| Compound | System | Method | Remark | Result |
|---|---|---|---|---|
| clean (110) surface of tungsten | reaction AlMe3 → AlMe2* + Me* (AlMe3 = trimethylaluminium) at a full inhibitor layer of butanethiol (bound by BuSH → C4H9* + S* + ½ H2; 2.7 per nm²), less one molecule per cell,, 1.48 nm² cell, gas at 10 Pa | transition-state theory on r2SCAN+rVV10 | not checked against measurements; from a constrained structure, not a true saddle; with estimated vibrations | log10 of the reverse rate constant in s⁻¹ at 250 °C 9.7; log₁₀ of the forward reaction rate per surface site (s⁻¹) at 250 °C, back reaction ignored 4.4 |
| bare TiN(100) | reaction [C5H7O2]* + TiCl4 → Cl* + [C5H7O2]TiCl3* at a full inhibitor layer of acetylacetone (enol) (bound by Hacac → C5H7O2* + ½ H2; 3.4 per nm²), 1.78 nm² cell, gas at 10 Pa | transition-state theory on rev-vdW-DF2//r2SCAN+rVV10 | not checked against measurements; from a constrained structure, not a true saddle; in the adsorbed product the ligand only bridges to the surface; other bonds change too; the top may be a constrained point on the way into the layer; with estimated vibrations | log10 of the reverse rate constant in s⁻¹ at 250 °C 0.2 |
| OH-terminated amorphous SiO<sub>2</sub> (4.1 OH nm⁻²) | reaction O-H* + HfCp(NMe2)3 → O-Hf(C5H5)(NMe2)2* + HNMe2 (HfCp(NMe2)3 = (cyclopentadienyl)tris(dimethylamido)hafnium) at a full inhibitor layer of (dimethylamino)trimethylsilane (bound by SiMe3(NMe2) + H* → SiC3H9* + C2H7N; 2.8 per nm²), 1.45 nm² cell, gas at 10 Pa | transition-state theory on HSE06-D3(BJ)//r2SCAN+rVV10 | not checked against measurements; a spectator ligand has slipped on or left its metal; from a constrained structure, not a true saddle; one patch of a glass that a learned potential made; the slab has a lower form; with estimated vibrations | log10 of the reverse rate constant in s⁻¹ at 250 °C 8.6 |
| OH-terminated amorphous Al<sub>2</sub>O<sub>3</sub> (7.2 OH nm⁻²) | reaction OH* + Hacac → acac* + H2O (Hacac = acetylacetone (enol)), 1.11 nm² cell, gas at 10 Pa | transition-state theory on rev-vdW-DF2//r2SCAN+rVV10 | this method missed its lab check on sticking probabilities; one patch of a glass that a learned potential made; other bonds change too; the slab has a lower form | log10 of the reverse rate constant in s⁻¹ at 250 °C 10.8 |
| clean (0001) surface of ruthenium | reaction Hacac → C5H7O2* + H* (by C-H scission; Hacac = acetylacetone (enol)), 1.01 nm² cell, gas at 10 Pa | transition-state theory on r2SCAN+rVV10 | this method missed its lab check on sticking probabilities | log10 of the reverse rate constant in s⁻¹ at 250 °C 4.9; log10 of the fraction of impinging molecules that react at 250 °C 0.0 |
| OH-terminated amorphous HfO<sub>2</sub> (6.7 OH nm⁻²) | reaction [C6H5S]* + HfCl4 → Cl* + [C6H5S]HfCl3 at a full inhibitor layer of benzenethiol (bound by PhSH + OH* → C6H5S* + H2O; 4.2 per nm²), 1.19 nm² cell, gas at 10 Pa | transition-state theory on ωB97M-V//r2SCAN+rVV10 | not checked against measurements; in the adsorbed product the ligand only bridges to the surface; one patch of a glass that a learned potential made; other bonds change too; with estimated vibrations | log10 of the reverse rate constant in s⁻¹ at 250 °C 6.0; activation energy from the local Arrhenius slope for gaseous product desorption at 250 °C 0.94 eV; common logarithm of k<sub>des</sub> in s⁻¹ for the volatile product at 250 °C 10.6 |
| clean (110) surface of molybdenum | reaction Mo(C6H6)2 → C12H11Mo* + H* (by C-H scission) at a full inhibitor layer of bis(dimethylamino)dimethylsilane (bound by SiMe2(NMe2)2 → SiC6H17N2* + ½ H2; 2.0 per nm²), less one molecule per cell,, 1.54 nm² cell, gas at 10 Pa | transition-state theory on rev-vdW-DF2//r2SCAN+rVV10 | not checked against measurements; an unconfirmed saddle; its electronic state is in doubt; the inhibitors move aside, over an unknown barrier; with estimated vibrations | log10 of the reverse rate constant in s⁻¹ at 250 °C 12.3 |
| bare Cu(111) | reaction MoCl5 → MoCl4* + Cl* at a full inhibitor layer of pyridine (bound by pyridine → C5H4N* + ½ H2; 4.7 per nm²), 1.48 nm² cell, gas at 10 Pa | transition-state theory on r2SCAN+rVV10 | not checked against measurements; a product has no bond to the surface, and might desorb; each molecule is taken to wait as the bound ion; from a constrained structure, not a true saddle; the inhibitors move aside, over an unknown barrier; the top may be a constrained point on the way into the layer; with estimated vibrations | log10 of the reverse rate constant in s⁻¹ at 400 °C 9.1 |
| β-Si3N4(0001) with 6.0 OH and 6.0 NH per nm², carrying the product of O-H* + Ru(EtCp)2 → O-Ru(EtCp)* + EtCpH | reaction Ru(EtCp)* + H2 → RuH(EtCp)* + H* (with that H on an atom that held the fragment), 1.50 nm² cell, gas at 10 Pa | transition-state theory on optB88-vdW//r2SCAN+rVV10 | not checked against measurements; the slab has a lower form | log10 of the reverse rate constant in s⁻¹ at 250 °C 8.7 |
| hydroxylated monoclinic ZrO2(-111), with 4.5 bridging OH per nm² | reaction O-H* + SiMe2(NMe2)2 → O-SiMe2(NMe2)* + HNMe2 (SiMe2(NMe2)2 = bis(dimethylamino)dimethylsilane), 1.33 nm² cell, gas at 10 Pa | transition-state theory on HSE06-D3(BJ)//r2SCAN+rVV10 | r2SCAN+rVV10 missed its lab check on sticking probabilities | log10 of the reverse rate constant in s⁻¹ at 250 °C -4.2; log10 of the fraction of impinging molecules that react at 250 °C -2.2 |
| Cu<sub>2</sub>O(100) with 5.6 bridging OH/nm² (model of native copper oxide) | reaction O-H* + MoOF4 → O-MoOF3* + HF, 1.43 nm² cell, gas at 10 Pa | transition-state theory on r2SCAN+rVV10 | this method missed its lab check on sticking probabilities; a lower path may exist | log10 of the reverse rate constant in s⁻¹ at 250 °C 8.7; log10 of the fraction of impinging molecules that react at 250 °C 0.0 |
| AlN(0001), with NH2 on three in four of the top Al atoms and NH3 on the rest, carrying the product of N-H* + Mo(NtBu)2(NMe2)2 → N-Mo(NtBu)2(NMe2)* + HNMe2 | reaction Mo(NtBu)2(NMe2)* + H2 → MoH(NtBu)2* + HNMe2, 1.00 nm² cell, gas at 10 Pa | transition-state theory on ωB97M-V//r2SCAN+rVV10 | not checked against measurements; the polar slab has an unscreened field; the precursor's own reaction is doubtful; the reference surface relaxed to a lower form | log10 of the reverse rate constant in s⁻¹ at 250 °C -3.3; activation energy from the local Arrhenius slope for gaseous product desorption at 250 °C 0.42 eV; common logarithm of k<sub>des</sub> in s⁻¹ for the volatile product at 250 °C 11.9; log10 of the fraction of impinging molecules that react at 250 °C -20.1 |